Calculated properties

crystal & method & remark & thermochemical threshold energy at 0 K [eV] \\
\hline
gas-phase dissociative electron attachment e⁻ + InH(OiPr) → In(OiPr) + H⁻ & PBE0-D3(BJ)//ωB97X-D3(BJ) & not checked against measurements & 0.30 \\